formula	symmetry	case	functional	remark	result	expt.
CaMg3P2N6	P1, #1	-	r²SCAN	-	directionally averaged hole effective mass (harmonic mean) 1.335 m0	-
ZnAlSbSe	R3m, #160	-	vdW-DF3-opt2	-	average volume per atom 26.3 Å³/atom	-
SrAgCuGe2	I-4m2, #119	-	PBEsol	-	ΔHf -0.37 eV atom⁻¹	-
Ta4ZrNbW2Co4	Amm2	+1.5% biaxial strain in the (001) plane, other dimensions held	PBEsol	-	minimum optical phonon frequency ω_min at the Γ point (imaginary modes negative) 77.83 cm^-1	-
Ba2AuAs	R-3m	-	BEEF-vdW	doubtful	directionally averaged hole effective mass (harmonic mean) 1.292 m0	-
HfSSe	P3m1, #156	under 1 GPa pressure	r²SCAN+D3(BJ)	-	ΔV/V0 -2.955 %	-
NaScIn2Cl6	R3, #146	-	HSE06	-	computed Eg 4.29 eV	-
C40 VSi2	-	-	r²SCAN	-	near-Fermi-level density of states (DOS, window half-width ≈ 0.2 eV) 0.545 states/eV per atom	-
Y2CoPtB	P4/mmm, #123	-	r²SCAN	-	unit-cell edge length a 5.019 angstrom; c-axis length 3.654 angstrom; crystal density 7.984 g cm⁻³; average nearest-neighbor distance 2.356 angstrom; average distance d_avg from B to the 2 nearest atoms 1.827 angstrom	-
Ba2ReH7	Cm, #8	-	r²SCAN	-	directionally averaged hole effective mass (harmonic mean) 3.125 m0	-
YGaN2	I-42d, #122	-	MACE-MPA-0 (machine-learned potential)	-	average volume per atom 13.9 Å³/atom	-
In2Ga2BSb5	I-4m2, #119	-	WC	-	near-Fermi-level density of states (DOS, window half-width ≈ 0.2 eV) 0.077 states/eV per atom	-
BaLaCoO4	I4mm, #107	-	HSE06	doubtful: it relaxed to a cell whose proportions differ from the given one's by over 8%	near-Fermi-level density of states (DOS, window half-width ≈ 0.2 eV) 0.102 states/eV per atom; near-EF spin polarization 100 %; highest spin moment of any atom 2.123 μB	-
InAl2Sb3	Pmn21, #31	-	HSE06	-	computed Eg 1.33 eV	-
HfAlC2	P4/mmm	-	PET-OMat-S (machine-learned potential)	-	minimum optical phonon frequency ω_min at the Γ point (imaginary modes negative) 189.4 cm^-1	-
Ag2Cu2BiSb	P-4m2	-	r²SCAN+rVV10	doubtful: it includes the strain energy of another functional's geometry	energy relative to the composition-weighted average of AgCuSb and AgCuBi in their F-43m forms 0.175 meV/atom	-
Sn2Ge4SiC	Fmm2	-	HSE06	-	VRH shear modulus G 55.26 GPa; VRH-averaged elastic modulus E 135.0 GPa; frequency of the highest optical mode at Γ in the computed cell 573.3 cm^-1; VRH Poisson's ratio 0.222; empirically predicted hardness HV 8.345 GPa; polycrystalline longitudinal elastic wave velocity vl 5.349 km/s	-
CrMoSi4C6	P3m1	-	TM	-	computed Eg 0.00 eV	-
Ag6In	C2/m, #12	-	HSE06	-	average volume per atom 18.3 Å³/atom	-
ZrSnPtSe6	Cm, #8	-	optB86b-vdW	doubtful: it includes the strain energy of another functional's geometry	ΔHf -0.67 eV atom⁻¹	-
Cu2AlGaSTe3	P1, #1	-	PET-MAD-S 1.6 (machine-learned potential)	-	VRH shear modulus G 26.54 GPa; VRH-averaged elastic modulus E 69.05 GPa; frequency of the highest optical mode at Γ in the computed cell 380.5 cm^-1; energy relative to the composition-weighted average of Cu2Al2STe3 and Cu2Ga2STe3 in their C2 forms -0.216 meV/atom; VRH Poisson's ratio 0.301; polycrystalline longitudinal elastic wave velocity vl 4.183 km/s	-
Ba2AlGa3Te8	P-42m	-	r²SCAN+rVV10	doubtful: it includes the strain energy of another functional's geometry	ΔHf -0.96 eV atom⁻¹	-
tetragonal KN3	-	-	PET-MAD-S 1.6 (machine-learned potential)	-	ΔHf -0.25 eV atom⁻¹	formation enthalpy = -0.33 kcal/mol
Ag2ZnSnS4	I-4, #82	under 2 GPa pressure	HSE06	-	computed Eg 1.72 eV	-
Ta2Fe3Mn	R-3m	-	HSE06	-	magnetic moment per atom 1.51 μB/atom	-
Ba4BiAsO8	Cmmm, #65	ε_[100] = +1.5%, uniaxial	HISS+SOC	-	average volume per atom 16.5 Å³/atom	-
GaGeO3	P-31m, #162	keeping the GaSiO3 lattice	PBEsol	-	computed minimum direct band gap 3.481 eV	-
BaAg2SiS2Te2	C2, #5	(001) in-plane biaxial strain of +2.4%, no out-of-plane cell relaxation	r²SCAN	-	elastic strain energy 6.328 meV/atom; mean in-plane normal stress in the tension-positive convention 1.467 GPa	-
FeScF6	R-3, #148	-	r²SCAN+rVV10	-	computed Eg 2.82 eV	-
Mg2Cd2HgTe5	R3m, #160	under 4.5 GPa pressure	PBEsol	-	average volume per atom 30.9 Å³/atom	-
CsKPdI3Cl	Pm	-	HSE06	-	frequency of the highest optical mode at Γ in the computed cell 269.9 cm^-1; energy relative to the composition-weighted average of CsKPdCl4 and CsKPdI4 in their Pmmm forms 5.459 meV/atom	-
HfZrGe2	P4/mmm, #123	-	optB88-vdW	doubtful: it includes the strain energy of another functional's geometry	ΔHf -0.66 eV atom⁻¹	-